Simulation summary

At the PET-OMat-S (machine-learned potential) level, TaWC [P3m1] shows a minimum optical phonon frequency ω<sub>min</sub> at the Γ point (imaginary modes negative) of 117.6 cm⁻¹. According to PET-MAD-S 1.6 (machine-learned potential), Hf<sub>2</sub>ZrTiSi<sub>4</sub> [Pm] ([010], [001] shear strain component = +2.25%) has a strain energy E<sub>s</sub> of 3.333 meV atom⁻¹ and a shear stress component of 2.899 GPa. According to GGA-PBEsol, Ba2CaTi3O9 [Amm2] (-1.5% biaxial strain in the (001) plane) (remark: doubtful) has a direction-averaged hole mass m<sub>h</sub> (harmonic mean) of 1.273 m0. At the GGA-PBE level, Sc7InN8 [P2/m] (-1.2% uniaxial strain along [001]) shows a unit-cell edge length a of 5.577 Å, a unit-cell edge length b of 3.222 Å, a unit-cell edge length c of 10.51 Å, a volumetric mass density of 4.830 g/cm3, a mean nearest-neighbour distance of 2.244 Å and a minimum distance from N to its nearest neighbors of 2.214 Å. At the r2SCAN meta-GGA level, LiAuF<sub>6</sub> [R-3] (biaxially strained by +1.6% in the (0001) plane) shows a strain energy E<sub>s</sub> of 0.614 meV atom⁻¹ and an average of the two in-plane principal stresses (tension taken as positive) of 0.477 GPa. According to r2SCAN meta-GGA, Pd [I4/mmm] has a mean density of states in a window of roughly ±0.2 eV centred on E<sub>F</sub> of 1.435 states/eV per atom and a ⟨v<sub>F</sub>⟩ of 4.329 10⁵ m/s. According to PET-OMat-S (machine-learned potential), Bi<sub>2</sub>RuFeO<sub>6</sub> [R3] has a compression modulus of 104 GPa. At the TPSS level, YFeO3 [P63/mmc] (spins ferromagnetic) shows a net magnetization of 0.92 μB per atom.